Computed values

α-cristobalite SiO2(101) with 4.9 single silanols per nm², reaction O-WCl3(OH)* + H2O → O-WCl2(OH)2* + HCl (co-reactant's ligand exchange; following O-H* + WCl5 → O-WCl4* + HCl and then O-WCl4* + H2O → O-WCl3(OH)* + HCl; the grafted W is bonded to one O and one OH of the surface), 1.63 nm² cell / r2SCAN+rVV10 / W-O distance at the transition state (a bond that the reaction forms): 1.95 Å / H-O distance at the transition state (a bond that the reaction forms): 0.98 Å / H-Cl distance at the transition state (a bond that the reaction forms): 1.33 Å / O-H distance at the transition state (a bond that the reaction breaks, shorter of two): 1.60 Å / O-H distance at the transition state (a bond that the reaction breaks, longer of two): 1.76 Å / W-Cl distance at the transition state (a bond that the reaction breaks): 3.33 Å